HSE06 ΔSCF on r2SCAN geometries run on quartz (silicon dioxide) [P3221], zirconium-sulfur pair (Zr_Si–S_O), charge +2, atom: Zr with 6 O at 1.89 to 2.49 Å and 1 S at 3.02 Å, part of the defect (remark: such values missed their lab check, which had only other elements) finished: core-level Zr 3d binding-energy shift (relative to Zr on Si's site at charge 0) = 2.96 eV
PBEsol on HSE06 geometries run on monoclinic hafnia, lithium-barium pair (Li_i–Ba_Hf), charge 0, spin 1/2, about C1 symmetry, nucleus: O with 1 O at 2.06 Å and 3 Hf at 2.13 to 2.30 Å, with the most spin (remark: this charge is never the stable one) finished: isotropic ¹⁷O hyperfine coupling a = -55.2 MHz, axial ¹⁷O hyperfine coupling b (A∥ = a + 2b) = -83.7 MHz, quadrupole coupling eQVzz/h of ¹⁷O = -7.02 MHz, net spin on the atom (in its Voronoi cell) = 0.520 electrons